Computed values

[vdW-DF-C09] HfZn8 intermetallic (I4/mmm), (100) surface plane, 8.3 Å thick film: density of states N(E) averaged over approximately EF ± 0.2 eV = 0.421 states/eV per atom
[SevenNet-l3i5 (machine-learned potential)] Zr2TiS6, neutral Zr vacancy in a sheet, 27-atom cell, from the pure elements: defect formation enthalpy ΔHf = 6.45 eV
[optB88-vdW] AsP (R-3m), S-on-P substitution, 1 out of 26: density of states N(E) averaged over approximately EF ± 0.4 eV = 0.190 states/eV per atom
[SevenNet-l3i5 (machine-learned potential)] In2MnHfTiS6 (C2): max. Γ phonon freq. (computed cell) = 304.5 cm⁻¹, mixing energy relative to In2MnHf2S6 and In2MnTi2S6 in the C2/m structure = 3.995 meV atom⁻¹